Formula & Space group & Case & expt. & Functional & Remark & Result \\
\hline
ZrSnGe2Si4O16 & Cm, monoclinic & - & - & MS2 & - & electron effective mass m* 0.44 m₀ \\
IrNi3(110) surface & P4/mmm, tetragonal & 5.5 Å film & - & DFT (PBEsol) & - & net magnetic moment μ 0.4 Bohr magnetons per atom \\
Mg2RuIn & P63/mmc & (0001) surface, 8.3 Å film & - & rMS-RPBEl & - & N(E) within ~0.2 eV of EF 0.607 states/eV per atom \\
beryllium oxide (BeO) & P4_2/mnm, tetragonal & Se atom occupying an O lattice site, 1 in 16 & undoped BeO (P63mc): band gap 10.6 eV & HSE06 hybrid DFT & - & calculated widest DOS gap near the Fermi level EF 6.611 eV; calculated HOMO-LUMO gap 6.611 eV \\
C11b Cr2Al & I4/mmm & Zn substituting for Al, 1 in 9 & - & r2SCAN meta-GGA & - & lattice parameter a 2.931 Å; unit cell dimension c 8.621 Å; ⟨d⟩ from the doped site to its 14 NNs 2.722 Å; volume change per atom -0.042 % \\
GaAlTe3 & Cc, monoclinic & - & - & sX-LDA & - & calculated E_gap 1.1 eV \\
HfTa2VC3 & R3m, rhombohedral & neutral vacant C site (next to 6 Ta), 28-atom cell, from the pure elements & - & DFT-LDA & doubtful: it includes the strain energy of another functional's geometry & defect formation enthalpy ΔHf 0.6 eV \\
Zr6RuTe2 & P31m, trigonal & P atom occupying a Te lattice site, 1 in 6 & - & HSE06 hybrid DFT & - & N(E) within ~0.4 eV of EF 0.528 states/eV per atom \\
Sc4C2SSe(11-20) surface & P-6m2, hexagonal & 6.9 Å film & - & DFT (PBEsol) & - & conduction band minimum below the vacuum level 3.3 eV \\
Fe4CoNi15 & P4/mmm, tetragonal & Mn atom occupying a Fe lattice site (site 2 of 2), 25% Mn & - & DFT-LDA & - & N(E) within ~0.4 eV of EF 1.121 states/eV per atom; spin polarization near EF -44.16 %; total spin moment ms of the cell 21.91 Bohr magnetons; maximum local spin moment 3.127 Bohr magnetons \\
chalcopyrite zinc tin arsenide & I-42d, tetragonal & Ni atom occupying a Sn lattice site, 1 in 8 & - & r2SCAN meta-GGA & doubtful & substitution energy E_sub 1.5 eV \\
MnCuGa & - & slab cut parallel to the (11-20) plane, about 8 Å thick & - & HSE06 hybrid DFT & - & calculated E_gap 0.0 eV \\